Ba2Pd2Zn (Immm) by r2SCAN → interband ε2 (0.5 eV) 31, interband ε2 (0.75 eV) 28, interband ε2 (1 eV) 22, interband ε2 (1.25 eV) 19, interband ε2 (1.5 eV) 13, interband ε2 (2 eV) 11
Y<sub>3</sub>ScMg (C2/m, monoclinic) by r2SCAN → shear modulus 25.5 GPa, Young's modulus 63.8 GPa, Poisson ratio 0.25, density 3.74 g/cm³, hydrostatic bulk modulus 42.8 GPa, universal anisotropy index 0.16